First-principles data

When (cyclopentadienyl)tris(dimethylamido)hafnium adsorbed on a full inhibitor layer of benzotriazole (bound by benzotriazole + OH* → C6H4N3* + H2O; 4.2 per nm²) on amorphous HfO₂ surface with an OH density of 6.7 nm⁻² (supercell area of 1.19 nm²) is calculated with transition-state theory on r2SCAN+rVV10 (remark: not checked against measurements; one patch of a glass that a learned potential made; with estimated vibrations), the Arrhenius parameter Ea of molecular desorption at 250 °C is 0.84 eV, the log₁₀ of the Arrhenius prefactor for desorption of the intact molecule, in s⁻¹, at 250 °C is 19.1, the log10 of the rate coefficient for molecular desorption in s⁻¹ at 150 °C is 9.1, the log10 of the rate coefficient for molecular desorption in s⁻¹ at 250 °C is 11.1 and the log10 of the rate coefficient for molecular desorption in s⁻¹ at 350 °C is 12.3.
We ran transition-state theory on optB88-vdW//r2SCAN+rVV10 on trihydrido(trimethylamine)aluminium adsorbed on amorphous SiO₂ surface with an OH density of 4.1 nm⁻² (supercell area of 1.45 nm²) (remark: not checked against measurements; one patch of a glass that a learned potential made; the slab has a lower form) and found that its Arrhenius parameter Ea of molecular desorption at 250 °C is 1.24 eV, its log10 of the rate coefficient for molecular desorption in s⁻¹ at 150 °C is 2.0, its log10 of the rate coefficient for molecular desorption in s⁻¹ at 250 °C is 4.9, its log10 of the rate coefficient for molecular desorption in s⁻¹ at 350 °C is 6.8 and its log10 of the rate coefficient for molecular desorption in s⁻¹ at 450 °C is 8.1.
We ran transition-state theory on optB88-vdW//r2SCAN+rVV10 on triisobutylaluminium adsorbed on a full inhibitor layer of aniline (bound by aniline → C6H6N* + ½ H2; 1.9 per nm²) on pristine Ru(0001) (supercell area of 1.57 nm²) (remark: not checked against measurements; with estimated vibrations) and found that its Arrhenius parameter Ea of molecular desorption at 250 °C is 2.11 eV, its log10 of the rate coefficient for molecular desorption in s⁻¹ at 150 °C is -5.6, its log10 of the rate coefficient for molecular desorption in s⁻¹ at 250 °C is -0.8 and its log10 of the rate coefficient for molecular desorption in s⁻¹ at 350 °C is 2.4.
We ran transition-state theory on optB88-vdW//r2SCAN+rVV10 on H2 adsorbed on a full inhibitor layer of N,N-dimethylaniline (bound by PhNMe2 → C8H10N* + ½ H2; 2.2 per nm²) on clean TiN(100) (supercell area of 1.78 nm²) (remark: r2SCAN+rVV10 missed its lab check on layers' densities and losses) and found that its Arrhenius parameter Ea of molecular desorption at 250 °C is 0.01 eV, its log10 of the rate coefficient for molecular desorption in s⁻¹ at 150 °C is 12.5, its log10 of the rate coefficient for molecular desorption in s⁻¹ at 250 °C is 12.5, its log10 of the rate coefficient for molecular desorption in s⁻¹ at 350 °C is 12.6 and its log10 of the rate coefficient for molecular desorption in s⁻¹ at 450 °C is 12.5.
When WF6 adsorbed on a full inhibitor layer of acetylacetone (enol) (bound by Hacac → C5H7O2* + ½ H2; 2.7 per nm²) on pristine W(110) (supercell area of 1.48 nm²) is calculated with transition-state theory on r2SCAN+rVV10 (remark: not checked against measurements; the adsorbed precursor is ionized, so this holds only at about one per cell; with estimated vibrations), the Arrhenius parameter Ea of molecular desorption at 400 °C is 0.64 eV, the log₁₀ of the Arrhenius prefactor for desorption of the intact molecule, in s⁻¹, at 400 °C is 15.5, the log10 of the rate coefficient for molecular desorption in s⁻¹ at 250 °C is 9.3, the log10 of the rate coefficient for molecular desorption in s⁻¹ at 400 °C is 10.7 and the log10 of the rate coefficient for molecular desorption in s⁻¹ at 550 °C is 11.6.